Calculated properties

PBEsol predicts that the band of the rock of GeH2 bonded to two Si (one mode per cell) at the reacting site before the step H* + H* → H2(g) (with one atom from each of two neighbouring top atoms that aren't dimerised (GeH-H and GeH-H); each site atom also has an outer H) on H-covered Si(001)-2×1 (2.4 nm² cell) (remark: less sure, as it couples to atoms that were held) has a harmonic vibrational frequency of 348 cm-1.

r2SCAN+rVV10 predicts that the band of the Si-O stretch of OH bonded to Si (mixed with the motion of the slab's own bonds; bend of OH bonded to Si; one mode per cell) at the reacting site after the step O-H* + O-SiCl3* → (O)2SiCl2* + HCl (earlier: SiCl4 binds at O-H and loses Cl as HCl) on amorphous SiO2 with 4.1 OH per nm² (1.5 nm² cell) (remark: such values missed their lab check in r2SCAN+rVV10; one small patch, and a learned potential made the glass; the product may have lower forms) has a harmonic vibrational frequency of 1025 cm-1 and a harmonic frequency ω of the deuterated analog (D for H) of 997 cm-1.